DFT results

triclinic Ti8SiO48C15 in P1
functional: r2SCANh
energy of formation: -2.0 eV per atom

trigonal SnTlTe2 in P-3m1
functional: r2SCAN+rVV10
energy of formation: -0.3 eV per atom

orthorhombic BaBF5 in Pmn21
functional: r2SCAN+rVV10
energy of formation: -3.7 eV per atom

LiNbO3-type ZnPbO3
functional: r2SCAN+rVV10
energy of formation: -1.3 eV per atom

monoclinic Ga3Fe3Mn2 in Cm
functional: r2SCAN
energy of formation: -0.1 eV per atom

hexagonal GdB2 (gadolinium diboride) in P6/mmm
functional: r2SCAN
energy of formation: -0.5 eV per atom

monoclinic In7Sb25S48 in Cm, non-spin-polarized
functional: HSE06+D3
energy of formation: -0.3 eV per atom

monoclinic V3SnO8 in P2
functional: HSE06
energy of formation: -2.3 eV per atom

rhombohedral CdMgTe2 in R3m
functional: r2SCAN
energy of formation: -0.8 eV per atom

monoclinic Sn3RhSr3 in C2/m
functional: r2SCAN+rVV10
energy of formation: -0.7 eV per atom

tetragonal AuCo14 in P42/mnm
functional: r2SCAN
energy of formation: 0.2 eV per atom

tetragonal TaHf5Ge4 in P4/m
functional: r2SCAN
energy of formation: -0.7 eV per atom